Calculated properties

At the r²SCAN level, orthorhombic ordered InP0.5As0.5 (space group Pmc2_1, #26) shows a minimum optical phonon frequency ω_min at the Γ point (imaginary modes negative) of 44.80 cm⁻¹.